Simulation summary

## SrPdGaSi₂ (I4̄m2, #119)
DFT-r2SCAN results
Drude plasma energy ħΩ_p: 4.55 eV
r.m.s. Fermi speed: 7.98 ×10⁵ m/s
product of resistivity and mean free path: 19.4 ×10⁻¹⁶ Ω m²
lowest Drude plasma frequency: 3.62 eV
ħω_p (max): 4.95 eV
ρλ along the most favorable axis: 17.2 ×10⁻¹⁶ Ω m²

## AgAu₅In₂ (Pbam, #55)
DFT-r2SCAN results
Drude plasma energy ħΩ_p: 7.34 eV
r.m.s. Fermi speed: 11.4 ×10⁵ m/s
product of resistivity and mean free path: 10.7 ×10⁻¹⁶ Ω m²
lowest Drude plasma frequency: 7.28 eV
ħω_p (max): 7.43 eV
ρλ along the most favorable axis: 10.4 ×10⁻¹⁶ Ω m²

## YZnGa2 (Cmcm)
DFT-r2SCAN results
Drude plasma energy ħΩ_p: 4.36 eV
r.m.s. Fermi speed: 6.25 ×10⁵ m/s
product of resistivity and mean free path: 17.3 ×10⁻¹⁶ Ω m²
lowest Drude plasma frequency: 4.04 eV
ħω_p (max): 4.80 eV
ρλ along the most favorable axis: 16.4 ×10⁻¹⁶ Ω m²

## Zn₅Ga₂Al₄ (C2/m, #12)
DFT-r2SCAN results
Drude plasma energy ħΩ_p: 6.45 eV
r.m.s. Fermi speed: 9.29 ×10⁵ m/s
product of resistivity and mean free path: 11.9 ×10⁻¹⁶ Ω m²
lowest Drude plasma frequency: 5.50 eV
ħω_p (max): 6.95 eV
ρλ along the most favorable axis: 10.2 ×10⁻¹⁶ Ω m²

## SrZnSn2 (P21/m)
DFT-r2SCAN results
Drude plasma energy ħΩ_p: 4.49 eV
r.m.s. Fermi speed: 9.49 ×10⁵ m/s
product of resistivity and mean free path: 25.1 ×10⁻¹⁶ Ω m²
lowest Drude plasma frequency: 2.54 eV
ħω_p (max): 5.46 eV
ρλ along the most favorable axis: 18.9 ×10⁻¹⁶ Ω m²

## Y₄Al₂O (I4/mmm, #139)
DFT-r2SCAN results
Drude plasma energy ħΩ_p: 1.64 eV
r.m.s. Fermi speed: 2.88 ×10⁵ m/s
product of resistivity and mean free path: 58.4 ×10⁻¹⁶ Ω m²
lowest Drude plasma frequency: 1.52 eV
ħω_p (max): 1.87 eV
ρλ along the most favorable axis: 50.6 ×10⁻¹⁶ Ω m²

## Fe₆CoIr (P4/mmm, #123)
DFT-r2SCAN results
Drude plasma energy ħΩ_p: 5.28 eV
r.m.s. Fermi speed: 6.45 ×10⁵ m/s
product of resistivity and mean free path: 13.0 ×10⁻¹⁶ Ω m²
lowest Drude plasma frequency: 5.24 eV
ħω_p (max): 5.30 eV
ρλ along the most favorable axis: 13.0 ×10⁻¹⁶ Ω m²

## Ag₂Au₂Zn₇ (Imm2, #44)
DFT-r2SCAN results
Drude plasma energy ħΩ_p: 6.68 eV
r.m.s. Fermi speed: 11.4 ×10⁵ m/s
product of resistivity and mean free path: 13.1 ×10⁻¹⁶ Ω m²
lowest Drude plasma frequency: 6.02 eV
ħω_p (max): 7.70 eV
ρλ along the most favorable axis: 10.4 ×10⁻¹⁶ Ω m²

## La₂Zn₇In (P4̄m2, #115)
DFT-r2SCAN results
Drude plasma energy ħΩ_p: 4.52 eV
r.m.s. Fermi speed: 5.25 ×10⁵ m/s
product of resistivity and mean free path: 13.8 ×10⁻¹⁶ Ω m²
lowest Drude plasma frequency: 3.70 eV
ħω_p (max): 4.88 eV
ρλ along the most favorable axis: 12.2 ×10⁻¹⁶ Ω m²

## Hf₂TaSi₂ (P4/mbm, #127)
DFT-r2SCAN results
Drude plasma energy ħΩ_p: 3.72 eV
r.m.s. Fermi speed: 5.45 ×10⁵ m/s
product of resistivity and mean free path: 19.9 ×10⁻¹⁶ Ω m²
lowest Drude plasma frequency: 3.54 eV
ħω_p (max): 3.81 eV
ρλ along the most favorable axis: 19.4 ×10⁻¹⁶ Ω m²

## BaAuBi₃ (Pmn2₁, #31)
r2SCAN+rVV10 results
Drude plasma energy ħΩ_p: 2.89 eV
r.m.s. Fermi speed: 5.02 ×10⁵ m/s
product of resistivity and mean free path: 33.1 ×10⁻¹⁶ Ω m²
lowest Drude plasma frequency: 2.76 eV
ħω_p (max): 3.04 eV
ρλ along the most favorable axis: 30.8 ×10⁻¹⁶ Ω m²

## Ca₂LaAu (Pnma, #62)
DFT-r2SCAN results
Drude plasma energy ħΩ_p: 1.64 eV
r.m.s. Fermi speed: 2.00 ×10⁵ m/s
product of resistivity and mean free path: 39.7 ×10⁻¹⁶ Ω m²
lowest Drude plasma frequency: 1.59 eV
ħω_p (max): 1.70 eV
ρλ along the most favorable axis: 38.4 ×10⁻¹⁶ Ω m²

## Fe₄Rh₃Pt₂ (C2/m, #12)
DFT-r2SCAN results
Drude plasma energy ħΩ_p: 4.21 eV
r.m.s. Fermi speed: 4.17 ×10⁵ m/s
product of resistivity and mean free path: 15.1 ×10⁻¹⁶ Ω m²
lowest Drude plasma frequency: 3.81 eV
ħω_p (max): 4.76 eV
ρλ along the most favorable axis: 12.8 ×10⁻¹⁶ Ω m²

## SrPdZn₂Ga (Imm2, #44)
DFT-r2SCAN results
Drude plasma energy ħΩ_p: 5.49 eV
r.m.s. Fermi speed: 7.93 ×10⁵ m/s
product of resistivity and mean free path: 13.3 ×10⁻¹⁶ Ω m²
lowest Drude plasma frequency: 4.82 eV
ħω_p (max): 5.79 eV
ρλ along the most favorable axis: 11.1 ×10⁻¹⁶ Ω m²

## BaCa2YPt (P4/mmm)
DFT-r2SCAN results
Drude plasma energy ħΩ_p: 2.40 eV
r.m.s. Fermi speed: 3.42 ×10⁵ m/s
product of resistivity and mean free path: 30.5 ×10⁻¹⁶ Ω m²
lowest Drude plasma frequency: 2.27 eV
ħω_p (max): 2.64 eV
ρλ along the most favorable axis: 25.8 ×10⁻¹⁶ Ω m²

## La₃Ag₉Au₂ (Immm, #71)
DFT-r2SCAN results
Drude plasma energy ħΩ_p: 3.41 eV
r.m.s. Fermi speed: 4.43 ×10⁵ m/s
product of resistivity and mean free path: 20.4 ×10⁻¹⁶ Ω m²
lowest Drude plasma frequency: 2.79 eV
ħω_p (max): 4.24 eV
ρλ along the most favorable axis: 13.8 ×10⁻¹⁶ Ω m²

## CaYAl₄ (F4̄3m, #216)
DFT-r2SCAN results
Drude plasma energy ħΩ_p: 4.34 eV
r.m.s. Fermi speed: 5.40 ×10⁵ m/s
product of resistivity and mean free path: 15.6 ×10⁻¹⁶ Ω m²

## MoMnB3 (Cmcm)
DFT-r2SCAN results
Drude plasma energy ħΩ_p: 4.85 eV
r.m.s. Fermi speed: 4.96 ×10⁵ m/s
product of resistivity and mean free path: 10.9 ×10⁻¹⁶ Ω m²
lowest Drude plasma frequency: 3.55 eV
ħω_p (max): 5.56 eV
ρλ along the most favorable axis: 8.48 ×10⁻¹⁶ Ω m²

## LaAu₂Ga₂ (I4/mmm, #139)
DFT-r2SCAN results
Drude plasma energy ħΩ_p: 5.48 eV
r.m.s. Fermi speed: 7.11 ×10⁵ m/s
product of resistivity and mean free path: 12.6 ×10⁻¹⁶ Ω m²
lowest Drude plasma frequency: 5.26 eV
ħω_p (max): 5.90 eV
ρλ along the most favorable axis: 11.1 ×10⁻¹⁶ Ω m²

## Y₄Ga₆Al₇ (Im3̄m, #229)
DFT-r2SCAN results
Drude plasma energy ħΩ_p: 4.24 eV
r.m.s. Fermi speed: 6.17 ×10⁵ m/s
product of resistivity and mean free path: 18.8 ×10⁻¹⁶ Ω m²

## W₃Mo (R3̄m, #166)
DFT-r2SCAN results
Drude plasma energy ħΩ_p: 7.60 eV
r.m.s. Fermi speed: 9.29 ×10⁵ m/s
product of resistivity and mean free path: 8.35 ×10⁻¹⁶ Ω m²
lowest Drude plasma frequency: 7.56 eV
ħω_p (max): 7.69 eV
ρλ along the most favorable axis: 8.17 ×10⁻¹⁶ Ω m²

## Ag₅Zn₂Al₅ (C2/m, #12)
DFT-r2SCAN results
Drude plasma energy ħΩ_p: 5.81 eV
r.m.s. Fermi speed: 8.54 ×10⁵ m/s
product of resistivity and mean free path: 13.5 ×10⁻¹⁶ Ω m²
lowest Drude plasma frequency: 5.09 eV
ħω_p (max): 6.57 eV
ρλ along the most favorable axis: 11.4 ×10⁻¹⁶ Ω m²

## Hf2CoRh (Fm-3m)
DFT-r2SCAN results
Drude plasma energy ħΩ_p: 3.64 eV
r.m.s. Fermi speed: 4.10 ×10⁵ m/s
product of resistivity and mean free path: 16.4 ×10⁻¹⁶ Ω m²

## Mo₂MnFe₃ (P6₃/mmc, #194)
DFT-r2SCAN results
Drude plasma energy ħΩ_p: 2.66 eV
r.m.s. Fermi speed: 2.11 ×10⁵ m/s
product of resistivity and mean free path: 15.9 ×10⁻¹⁶ Ω m²
lowest Drude plasma frequency: 2.12 eV
ħω_p (max): 2.89 eV
ρλ along the most favorable axis: 13.5 ×10⁻¹⁶ Ω m²

## CaAgSn₃ (Cmmm, #65)
DFT-r2SCAN results
Drude plasma energy ħΩ_p: 4.50 eV
r.m.s. Fermi speed: 8.27 ×10⁵ m/s
product of resistivity and mean free path: 21.3 ×10⁻¹⁶ Ω m²
lowest Drude plasma frequency: 2.66 eV
ħω_p (max): 5.33 eV
ρλ along the most favorable axis: 15.8 ×10⁻¹⁶ Ω m²

## Cs₂Mn₂Cl₇ (Cmmm, #65)
r2SCAN+U+rVV10 results
Drude plasma energy ħΩ_p: 1.52 eV
r.m.s. Fermi speed: 6.10 ×10⁵ m/s
product of resistivity and mean free path: 130 ×10⁻¹⁶ Ω m²
lowest Drude plasma frequency: 0.02 eV
ħω_p (max): 2.54 eV
ρλ along the most favorable axis: 46.7 ×10⁻¹⁶ Ω m²

## Mg₂Ru₂Ge (P4/mbm, #127)
DFT-r2SCAN results
Drude plasma energy ħΩ_p: 3.45 eV
r.m.s. Fermi speed: 4.25 ×10⁵ m/s
product of resistivity and mean free path: 19.5 ×10⁻¹⁶ Ω m²
lowest Drude plasma frequency: 3.00 eV
ħω_p (max): 4.20 eV
ρλ along the most favorable axis: 16.0 ×10⁻¹⁶ Ω m²

## hcp dysprosium (P6₃/mmc, #194)
DFT-r2SCAN results
Drude plasma energy ħΩ_p: 3.32 eV
r.m.s. Fermi speed: 3.98 ×10⁵ m/s
product of resistivity and mean free path: 18.2 ×10⁻¹⁶ Ω m²
lowest Drude plasma frequency: 3.08 eV
ħω_p (max): 3.76 eV
ρλ along the most favorable axis: 15.3 ×10⁻¹⁶ Ω m²

## CePt₂Sn (P6₃/mmc, #194)
DFT-r2SCAN results
Drude plasma energy ħΩ_p: 3.42 eV
r.m.s. Fermi speed: 2.79 ×10⁵ m/s
product of resistivity and mean free path: 15.8 ×10⁻¹⁶ Ω m²
lowest Drude plasma frequency: 1.77 eV
ħω_p (max): 3.99 eV
ρλ along the most favorable axis: 12.2 ×10⁻¹⁶ Ω m²

## Pd₂SnSb (P6̄m2, #187)
DFT-r2SCAN results
Drude plasma energy ħΩ_p: 6.34 eV
r.m.s. Fermi speed: 9.56 ×10⁵ m/s
product of resistivity and mean free path: 11.9 ×10⁻¹⁶ Ω m²
lowest Drude plasma frequency: 5.78 eV
ħω_p (max): 6.60 eV
ρλ along the most favorable axis: 11.3 ×10⁻¹⁶ Ω m²

## Gd₂Fe₁₇C₃ (R3̄m, #166)
DFT-r2SCAN results
Drude plasma energy ħΩ_p: 2.20 eV
r.m.s. Fermi speed: 2.10 ×10⁵ m/s
product of resistivity and mean free path: 23.8 ×10⁻¹⁶ Ω m²
lowest Drude plasma frequency: 2.11 eV
ħω_p (max): 2.37 eV
ρλ along the most favorable axis: 21.5 ×10⁻¹⁶ Ω m²

## SrNi2Cu3 (P6/mmm)
DFT-r2SCAN results
Drude plasma energy ħΩ_p: 4.37 eV
r.m.s. Fermi speed: 5.01 ×10⁵ m/s
product of resistivity and mean free path: 13.7 ×10⁻¹⁶ Ω m²
lowest Drude plasma frequency: 4.36 eV
ħω_p (max): 4.38 eV
ρλ along the most favorable axis: 13.6 ×10⁻¹⁶ Ω m²